Simulation summary

La8Ir3AsTe4 (space group R-3m) by r2SCAN+rVV10 -> electric field gradient V_zz at Ir -12.2 ×10²¹ V/m², EFG asymmetry (Ir) 0.42, Ir quadrupolar coupling constant C_Q (absolute value) 240 MHz, frequency of the uppermost Ir NQR line 123 MHz
AuLaS₂ (space group Pbcm) by r2SCAN -> electric field gradient V_zz at Au 41.9 ×10²¹ V/m², EFG asymmetry (Au) 0.79
Au₂InLa (space group P6₃/mmc) by r2SCAN -> electric field gradient V_zz at Au 1.05 ×10²¹ V/m², EFG asymmetry (Au) 0.00
Ni2AuZn4 (space group I4/mmm) by r2SCAN -> electric field gradient V_zz at Au 19.6 ×10²¹ V/m², EFG asymmetry (Au) 0.00
Ag₆AuZn (space group Amm2) by r2SCAN -> electric field gradient V_zz at Au 2.99 ×10²¹ V/m², EFG asymmetry (Au) 0.01, Au quadrupolar coupling constant C_Q (absolute value) 39.5 MHz, frequency of the uppermost Au NQR line 19.8 MHz
F₈KOs (space group P4/nmm) by r2SCAN -> electric field gradient V_zz at Os -19.4 ×10²¹ V/m², EFG asymmetry (Os) 0.00
AuPt₅Si (space group P4/mmm) by r2SCAN -> electric field gradient V_zz at Au 3.88 ×10²¹ V/m², EFG asymmetry (Au) 0.00, Au quadrupolar coupling constant C_Q (absolute value) 51.3 MHz, frequency of the uppermost Au NQR line 25.7 MHz, electric field gradient V_zz at Si 0.24 ×10²¹ V/m²
BrHgInS (space group P3m1) by r2SCAN+rVV10 -> electric field gradient V_zz at Hg -28.7 ×10²¹ V/m², EFG asymmetry (Hg) 0.00, Hg quadrupolar coupling constant C_Q (absolute value) 269 MHz, frequency of the uppermost Hg NQR line 134 MHz
Au₄InSr (space group F4̄3m) by r2SCAN -> electric field gradient V_zz at Au -23.0 ×10²¹ V/m², EFG asymmetry (Au) 0.00, Au quadrupolar coupling constant C_Q (absolute value) 305 MHz, frequency of the uppermost Au NQR line 152 MHz
Ca8Rh3Pt2 (space group Cmmm) by r2SCAN -> electric field gradient V_zz at Pt -9.62 ×10²¹ V/m², EFG asymmetry (Pt) 0.14
PdPt₂Y₄ (space group R3̄m) by r2SCAN -> electric field gradient V_zz at Pt 0.84 ×10²¹ V/m², EFG asymmetry (Pt) 0.00
CoIrLa₈Rh₂ (space group P2/m) by r2SCAN -> electric field gradient V_zz at Ir 17.0 ×10²¹ V/m², EFG asymmetry (Ir) 0.86, Ir quadrupolar coupling constant C_Q (absolute value) 335 MHz, frequency of the uppermost Ir NQR line 187 MHz
Ir₂K₃LuO₉ (space group P6₃/mmc) by r2SCAN -> electric field gradient V_zz at Ir -4.37 ×10²¹ V/m², EFG asymmetry (Ir) 0.00
Ga₂Ir₂MgSr (space group P3̄m1) by r2SCAN -> electric field gradient V_zz at Ir -1.32 ×10²¹ V/m², EFG asymmetry (Ir) 0.00, Ir quadrupolar coupling constant C_Q (absolute value) 26.0 MHz, frequency of the uppermost Ir NQR line 13.0 MHz
LaScY (space group P4/nmm) by r2SCAN -> electric field gradient V_zz at La -2.79 ×10²¹ V/m², La quadrupolar coupling constant C_Q (absolute value) 13.9 MHz, frequency of the uppermost La NQR line 2.98 MHz, electric field gradient V_zz at Y -0.94 ×10²¹ V/m², electric field gradient V_zz at Sc 1.62 ×10²¹ V/m², Sc quadrupolar coupling constant C_Q (absolute value) 8.61 MHz
AuOTeY (space group P4/nmm) by r2SCAN -> electric field gradient V_zz at Au 3.90 ×10²¹ V/m², EFG asymmetry (Au) 0.00, Au quadrupolar coupling constant C_Q (absolute value) 51.6 MHz, frequency of the uppermost Au NQR line 25.8 MHz